DFT results

ordered Hg0.5Zn0.5S0.5Te0.5 (space group R3m) | DFT-PBE | cell length a: 4.309 Å | cell length c: 20.91 Å | density: 6.306 g/cm³ | average nearest-neighbor distance: 2.491 Å | shortest Te–neighbor distance in the first coordination shell: 2.654 Å | maximum distance from Te to its first-shell neighbors: 2.831 Å
ordered Mg0.4Cd0.2Hg0.4Te (space group I-4m2), ε_biax = +1.5% in the (110) plane | DFT (LDA) | cell length a: 4.549 Å | cell length c: 32.26 Å | density: 5.975 g/cm³ | average nearest-neighbor distance: 2.783 Å | shortest Hg–neighbor distance in the first coordination shell: 2.801 Å | maximum distance from Hg to its first-shell neighbors: 2.804 Å